Calculated properties

orthorhombic CsNaPdBi<sub>2</sub> (space group Cmcm) was studied in r²SCAN+rVV10, where its m<sub>e</sub>* equals 0.27 m₀.

Within r2SCAN, ZrTiAl (space group P63/mmc) is found to have an intraband plasma frequency of 3.76 eV, an rms band velocity at the Fermi level of 3.27 ×10⁵ m/s, an electrical resistivity times electron MFP of 11.8 ×10⁻¹⁶ Ω m², a plasma frequency along the direction where it is lowest of 3.24 eV, a maximum plasma frequency of 4.62 eV and a ρ<sub>0λ</sub> along the best axis of 8.35 ×10⁻¹⁶ Ω m².

orthorhombic SrCu<sub>3</sub>Si (space group Imma) was studied in r2SCAN, where its PDOS(E<sub>F</sub>) of strontium 4d orbitals per eV per atom of Sr equals 0.45, its PDOS(E<sub>F</sub>) of copper 3d orbitals per eV per atom of Cu equals 0.080 and its PDOS(E<sub>F</sub>) of silicon 3p orbitals per eV per atom of Si equals 0.32.

Within r2SCAN, monoclinic Ba<sub>2</sub>EuPaO<sub>6</sub> (space group P2<sub>1</sub>/c) is found to have an effective mass of electrons along the crystallographic b axis of 14 m₀, an effective electron mass at 23° to the [101] direction of 14 m₀ and an effective electron mass at 12° to the [10−1] direction of 16 m₀.

Within r²SCAN+rVV10, monoclinic Y<sub>5</sub>SbS<sub>5</sub> (space group C2/m) is found to have an elastic stiffness constant C<sub>11</sub> of 134 GPa, an elastic stiffness constant C<sub>12</sub> of 21.5 GPa, an elastic stiffness constant C<sub>13</sub> of 45.2 GPa, an elastic stiffness constant C<sub>22</sub> of 190 GPa, an elastic stiffness constant C<sub>23</sub> of 23.7 GPa and an elastic stiffness constant C<sub>33</sub> of 153 GPa.

Within r2SCAN, Ca3RhGe3 (space group Cmcm) is found to have a DOS at the Fermi level of 0.49 per eV per atom.

hexagonal CrNbSe<sub>4</sub> (space group P-6m2) was studied in r²SCAN+rVV10, where its main component V<sub>zz</sub> of the EFG tensor at Cr equals -4.81 ×10²¹ V/m², its EFG asymmetry (Cr) equals 0.44, its magnitude of C<sub>Q</sub>(Cr) equals 17.4 MHz, its highest nuclear quadrupole resonance frequency of chromium equals 9.00 MHz, its main component V<sub>zz</sub> of the EFG tensor at Nb equals -7.67 ×10²¹ V/m² and its EFG asymmetry (Nb) equals 0.04.

Within r2SCAN, MnGeOS (space group P4/nmm) is found to have a mean Bader charge on manganese atoms of 1.50 e, a mean Bader charge on germanium atoms of 0.79 e, a mean Bader charge on oxygen atoms of -1.34 e and a mean Bader charge on sulfur atoms of -0.95 e.

NaTl₂UCl₆ (space group C2/m, monoclinic) was studied in r²SCAN+U, where its cell volume per atom equals 31 A^3/atom.

rhombohedral Sc<sub>2</sub>PtAl<sub>3</sub> (space group R-3m) was studied in r2SCAN, where its reflectance at a wavelength of 450 nm equals 46 %, its reflectance at a wavelength of 550 nm equals 57 %, its reflectance at a wavelength of 633 nm equals 60 % and its reflectance at a wavelength of 650 nm equals 59 %.

AgTeO4 (space group C2/c) was studied in r2SCAN, where its n(Ag 4d) per atom summed over filled states equals 9.4, its mean energy of the filled silver 4d states measured from the valence band edge equals -2.66 eV, its n(Te 5s) per atom summed over filled states equals 0.7, its mean energy of the filled tellurium 5s states measured from the valence band edge equals -10.27 eV, its n(Te 5p) per atom summed over filled states equals 1.3 and its mean energy of the filled tellurium 5p states measured from the valence band edge equals -6.04 eV.

Within r²SCAN+rVV10, orthorhombic Ca<sub>2</sub>Bi<sub>3</sub> (space group Immm) is found to have a bulk modulus B<sub>0</sub> of 43 GPa.

vistepite (Mn<sub>4</sub>SnH<sub>2</sub>Si<sub>4</sub>B<sub>2</sub>O<sub>18</sub>) was studied in r²SCAN+U, where its hole effective mass at 19° from the a* axis equals 5.0 m₀, its effective mass of holes in a direction inclined at 18° to [11−1] equals 15 m₀ and its hole effective mass m<sub>h</sub>* at 19° from [001] equals 21 m₀.

Ru2ZrGe (space group Fm-3m) was studied in r2SCAN, where its modulus of rigidity equals 106 GPa, its Young modulus equals 276 GPa, its Poisson ratio equals 0.29, its density ρ equals 9.98 g/cm³, its bulk modulus equals 223 GPa and its universal anisotropy index A^U equals 0.06.

Within r²SCAN+U, orthorhombic Zn<sub>3</sub>Fe<sub>2</sub>O<sub>7</sub> (space group Cmc2<sub>1</sub>) is found to have a mean Bader charge on zinc atoms of 1.37 e, a mean Bader charge on iron atoms of 1.96 e and a mean Bader charge on oxygen atoms of -1.15 e.

Within r2SCAN, orthorhombic IrZn<sub>6</sub> (space group Cmmm) is found to have a reflectance at a wavelength of 450 nm of 46 %, a reflectance at a wavelength of 550 nm of 45 %, a reflectance at a wavelength of 633 nm of 47 % and a reflectance at a wavelength of 650 nm of 49 %.